Computed values

Task: estimate the HSE06 result for a substitutional gold impurity at the palladium site (Au_Pd) in CdI2-type PdTe2 (1 in every 9 substituted).
Answer: DOS within ~0.4 eV of EF 0.385 states/eV per atom

Q: What does HSE06 give for a substitutional bromine impurity at the sulfur site (Br_S) (site 5 of 5) in monoclinic Pb2Sn2HgS5 (Cm, monoclinic) (1 in every 15 substituted) (remark: doubtful: it includes the strain energy of another functional's geometry)?
A: The substitution energy E_sub is 0.2 eV.

Q: What does PBEsol give for orthorhombic Rb2PdO2 (Immm, orthorhombic)?
A: The ΔHf is -1.0 eV atom⁻¹.

Task: estimate the r2SCAN result for a substitutional arsenic impurity at the oxygen site (As_O) (2-fold site) in monoclinic ZnWO4 (1 in every 16 substituted).
Answer: calculated largest energy gap near the Fermi level 1.133 eV and calculated HOMO-LUMO energy gap ΔEHL 1.133 eV

Q: What does HSE06 give for a (11-20)-oriented surface of rhombohedral MgLaPt4Al2 (R-3m, rhombohedral) (6.4 Å thin film) (remark: doubtful: it includes the strain energy of another functional's geometry)?
A: The surface energy σ is 1.4 J m⁻².

Task: estimate the AM05 result for orthorhombic BaMg2Ga6 (Immm, orthorhombic) (remark: doubtful: it includes the strain energy of another functional's geometry).
Answer: ΔHf -0.3 eV atom⁻¹

Q: What does PBEsol give for triclinic MgCd2HgSeTe3 (P1, triclinic) (remark: doubtful: it relaxed to a cell whose proportions differ from the given one's by over 8%)?
A: The harmonic average of the effective mass of holes over crystal directions is 0.154 mₑ and the alloy formation enthalpy from the Cm parent compounds MgCd3SeTe3 and MgHg3SeTe3 is -0.602 meV atom⁻¹.

Task: estimate the rev-vdW-DF2 result for the (11-20) surface of Ti4AuAsN2 (P-6m2) (4.6 Å film).
Answer: WF 4.0 eV

Q: What does WC give for a (110)-oriented surface of orthorhombic CoCuInBi (Pmc2_1, orthorhombic) (6.4 Å thin film)?
A: The calculated band gap is 0.0 eV.

Task: estimate the PBEsol result for Rh substituting for Cu in Cu2ZnSnSe4 (I-42m) (10% Rh) (remark: doubtful: the moment doesn't fit the electron count, so bands are partly filled on this k-mesh).
Answer: total spin magnetic moment of the cell 1.26 Bohr magnetons and maximum site-projected spin moment 0.548 Bohr magnetons

Q: What does vdW-DF2 give for RuCo5Ni4 (Pm)?
A: The DOS within ~0.4 eV of EF is 1.106 states/eV per atom, the electron spin polarization in an energy window around EF is -38.78 % and the maximum site-projected spin moment is 1.727 Bohr magnetons.

Q: What does HSE06 give for a (110)-oriented surface of tetragonal MgScNi (P4/mmm, tetragonal) (6.7 Å thin film)?
A: The WF is 3.5 eV.

Q: What does PBEsol give for Pt3Ni2Al (Cmmm)?
A: The ΔHf is -0.5 eV atom⁻¹.

Task: estimate the r2SCAN result for orthorhombic Ni8Sn2Sb (Immm, orthorhombic).
Answer: lattice constant a 3.681 Å, unit-cell edge length b 7.289 Å, c 10.97 Å, crystallographic density Dx 9.347 g/cc, ⟨dNN⟩ 2.523 Å and shortest interatomic distance d_min 2.520 Å

Q: What does r2SCAN give for Ta3NbV2C6 (P4mm)?
A: The DOS within ~0.4 eV of EF is 0.439 states/eV per atom.

Q: What does r2SCAN give for tetragonal SrHfPd2 (P4/mmm, tetragonal)?
A: The cell volume per atom is 22 Å³ per atom.

Task: estimate the rev-vdW-DF2 result for monoclinic SnGeS2Se2 (Cm, monoclinic).
Answer: ΔHf -0.3 eV atom⁻¹

Task: estimate the PBEsol result for Li substituting for Au (site 1 of 3) in Ba2Au4Sn3Sb (C222) (1 in 12).
Answer: substitution energy E_sub 0.0 eV

Q: What does vdW-DF-cx give for a neutral native lanthanum interstitial (La_i) in tetragonal Ba3LaAg4 (P4/mmm, tetragonal) (32-atom simulation cell, with respect to the elemental phases) (remark: doubtful: it includes the strain energy of another functional's geometry)?
A: The defect formation energy is 1.3 eV.

Q: What does PBEsol give for orthorhombic AgGaSO (I2_12_12_1, orthorhombic)?
A: The cell volume per atom is 17 Å³ per atom.

Task: estimate the HSE06 result for a (11-20)-oriented surface of rhombohedral Pb3Sn2S2Se3 (R3m, rhombohedral) (8.4 Å thin film) (remark: doubtful: the cells may differ in a second way, such as a distortion that only some of them made, so their differences needn't come from the stated change).
Answer: E_vac − E_CBM 3.2 eV

Q: What does WC give for orthorhombic AuCu4MgZn3 (Fmm2, orthorhombic) (remark: doubtful: it includes the strain energy of another functional's geometry)?
A: The ΔHf is -0.1 eV atom⁻¹.

Task: estimate the r2SCAN result for the neutral barium vacancy (V_Ba) (7-fold site) in rhombohedral Ba4Zn3 (R-3m, rhombohedral) (zinc-rich, 28 atoms/cell).
Answer: defect formation energy 1.4 eV

Q: What does PBEsol give for a neutral vanadium-on-hafnium antisite in rhombohedral HfTa4VC4 (R-3m, rhombohedral) (40-atom simulation cell, with respect to the elemental phases)?
A: The defect formation energy is 1.4 eV.

Task: estimate the LDA result for a (10-10)-oriented surface of hexagonal PdNi5 (P-62m, hexagonal) (15.1 Å thin film).
Answer: WF 4.5 eV

Task: estimate the PBEsol result for a substitutional selenium impurity at the iodine site (Se_I) in hexagonal La5Sn3I (P6_3/mcm, hexagonal) (1 in every 4 substituted).
Answer: substitution energy E_sub -1.3 eV

Task: estimate the SOGGA result for Te substituting for Se in a sheet of CoSe (1 in 18) (remark: doubtful).
Answer: WF 4.3 eV

Task: estimate the HSE06 result for a (11-20)-oriented surface of rhombohedral SrPuO4 (R-3m, rhombohedral) (7.8 Å thin film).
Answer: maximum site-projected spin moment 2.715 Bohr magnetons

Q: What does PBEsol give for monoclinic In3Ga2AlN3As3 (Cm, monoclinic)?
A: The calculated band gap is 0.0 eV.

Task: estimate the HSE12 result for a (001)-oriented surface of monoclinic Sr4GaBi (C2/c, monoclinic) (12.3 Å thin film).
Answer: E_vac − E_CBM 2.4 eV

Q: What does PBEsol give for a (010)-oriented surface of orthorhombic NbCo2B2 (Cmc2_1, orthorhombic) (19.0 Å thin film)?
A: The WF is 4.5 eV.

Task: estimate the r2SCAN result for a substitutional iron impurity at the copper site (Fe_Cu) in kapellasite (H6Cu3ZnO6Cl2) (1 in every 6 substituted).
Answer: lattice constant a 6.307 Å, c 5.729 Å, average distance from the dopant site to its 4 nearest neighbors 2.037 Å and volume change per atom 0.750 %